First-principles data

Ba2BiZnO6 in Fm-3m
functional: r2SCAN
unscreened plasma energy of free electrons: 2.35 eV
lowest plasmon: 1.64 eV
width of clear window above plasmon: 0.00 eV
sunlight absorbed by an opaque piece: 74 %
daylight through a 10 nm film: 84 %
mean interband ε2 from 800 to 2500 nm: 4.7

MgCu4Au in F-43m
functional: r2SCAN
unscreened plasma energy of free electrons: 6.13 eV
plasmonic quality −ε1/ε2 at 633 nm: 1.3
sunlight absorbed by an opaque piece: 24 %
daylight through a 10 nm film: 33 %
mean interband ε2 from 800 to 2500 nm: 49

SrCoZnP in P4/nmm
functional: r2SCAN+rVV10
unscreened plasma energy of free electrons: 5.02 eV
least unscreened plasma energy over polarisations: 2.32 eV
lowest plasmon: 11.71 eV
plasmonic quality −ε1/ε2 at 633 nm: 0.82
sunlight absorbed by an opaque piece: 36 %
daylight through a 10 nm film: 44 %

Ti4TaNb2 in P-1
functional: r2SCAN
unscreened plasma energy of free electrons: 3.65 eV
least unscreened plasma energy over polarisations: 3.45 eV
lowest plasmon: 18.86 eV
plasmonic quality −ε1/ε2 at 633 nm: 0.25
sunlight absorbed by an opaque piece: 36 %
daylight through a 10 nm film: 26 %

Ca4MgZnGa2 in R-3m
functional: r2SCAN
unscreened plasma energy of free electrons: 4.05 eV
lowest plasmon: 11.01 eV
plasmonic quality −ε1/ε2 at 633 nm: 0.27
sunlight absorbed by an opaque piece: 36 %
daylight through a 10 nm film: 28 %
width of hyperbolic range: 0.00 eV

La2AgAu in Pm
functional: r2SCAN
unscreened plasma energy of free electrons: 3.54 eV
least unscreened plasma energy over polarisations: 3.44 eV
lowest plasmon: 11.24 eV
plasmonic quality −ε1/ε2 at 633 nm: 0.86
sunlight absorbed by an opaque piece: 38 %
daylight through a 10 nm film: 44 %

La2Ni3ZnAs4 in P-4m2
functional: r2SCAN
unscreened plasma energy of free electrons: 2.99 eV
least unscreened plasma energy over polarisations: 2.33 eV
lowest plasmon: 15.99 eV
sunlight absorbed by an opaque piece: 48 %
daylight through a 10 nm film: 26 %
width of hyperbolic range: 0.00 eV

AgCuGe2Te4 in Fmm2
functional: r2SCAN+rVV10
unscreened plasma energy of free electrons: 2.95 eV
least unscreened plasma energy over polarisations: 1.10 eV
lowest plasmon: 14.79 eV
sunlight absorbed by an opaque piece: 61 %
daylight through a 10 nm film: 51 %
width of hyperbolic range: 0.76 eV

In2GaBi in P21/m
functional: r2SCAN+rVV10
unscreened plasma energy of free electrons: 6.97 eV
least unscreened plasma energy over polarisations: 6.39 eV
lowest plasmon: 12.26 eV
plasmonic quality −ε1/ε2 at 633 nm: 1.5
sunlight absorbed by an opaque piece: 15 %
daylight through a 10 nm film: 13 %

LaMg3Ge2 in C2/m
functional: r2SCAN
unscreened plasma energy of free electrons: 2.85 eV
least unscreened plasma energy over polarisations: 2.41 eV
lowest plasmon: 13.21 eV
sunlight absorbed by an opaque piece: 44 %
daylight through a 10 nm film: 22 %
width of hyperbolic range: 0.00 eV

SrNi6Ga4 in P-6m2
functional: r2SCAN
unscreened plasma energy of free electrons: 3.48 eV
least unscreened plasma energy over polarisations: 3.22 eV
lowest plasmon: 14.19 eV
plasmonic quality −ε1/ε2 at 633 nm: 0.32
sunlight absorbed by an opaque piece: 40 %
daylight through a 10 nm film: 28 %

LaIn2SnTe4 in P2/m
functional: r2SCAN+rVV10
unscreened plasma energy of free electrons: 2.39 eV
least unscreened plasma energy over polarisations: 1.83 eV
lowest plasmon: 13.83 eV
sunlight absorbed by an opaque piece: 55 %
daylight through a 10 nm film: 24 %
width of hyperbolic range: 0.00 eV

Sr2Rh4ZnGa3 in P-4m2
functional: r2SCAN
unscreened plasma energy of free electrons: 3.48 eV
least unscreened plasma energy over polarisations: 2.80 eV
lowest plasmon: 12.48 eV
plasmonic quality −ε1/ε2 at 633 nm: 0.30
sunlight absorbed by an opaque piece: 39 %
daylight through a 10 nm film: 28 %

Y2HfZn6 in P6/mmm
functional: r2SCAN
unscreened plasma energy of free electrons: 4.47 eV
least unscreened plasma energy over polarisations: 3.60 eV
lowest plasmon: 14.16 eV
plasmonic quality −ε1/ε2 at 633 nm: 0.49
sunlight absorbed by an opaque piece: 42 %
daylight through a 10 nm film: 40 %

AuIn6Ge2 in P-62m
functional: r2SCAN
unscreened plasma energy of free electrons: 5.95 eV
least unscreened plasma energy over polarisations: 5.85 eV
lowest plasmon: 12.23 eV
plasmonic quality −ε1/ε2 at 633 nm: 0.97
sunlight absorbed by an opaque piece: 20 %
daylight through a 10 nm film: 11 %

NiZn15 in P-6m2
functional: r2SCAN
unscreened plasma energy of free electrons: 6.81 eV
lowest plasmon: 13.66 eV
plasmonic quality −ε1/ε2 at 633 nm: 0.30
sunlight absorbed by an opaque piece: 28 %
daylight through a 10 nm film: 9 %
width of hyperbolic range: 0.00 eV